DFT results

Formula	System	Method	Remark	Result
Si on Hf's site near the interface of amorphous HfO2 on amorphous InGaZn4O7	1.2 Å into the amorphous HfO2 from interface 1, at a site bonded to 5 O	HSE06	one site in one model	integrated spin density in charge state 0 0.00 μ_B; nearest-neighbor distance of the Si atom, to O, charge state 0 1.629 angstrom; intrinsic atomic orbital (IAO) partial charge of Si in charge state 0 1.69 e
bare wurtzite ZnO(10-10)	C atom (in C4H12NSi; bonded to 2 H, N and C; one of 2 alike) of the adsorbed product of the step SiH2(NEt2)2 → SiH2(NEt2)* + NEt2*, coverage 0.75 per nm²	r2SCAN ΔSCF on r2SCAN+rVV10 geometries	not checked against measurements; the product may have lower forms	C 1s core-level shift (CLS) vs. gas-phase BDEAS C bonded to 2 H, N and C 0.21 eV; initial-state part of the C 1s shift (relative to C bonded to 2 H, N and C in gaseous SiH2(NEt2)2) 1.47 eV; final-state (screening) part of the C 1s shift (relative to C bonded to 2 H, N and C in gaseous SiH2(NEt2)2) -1.26 eV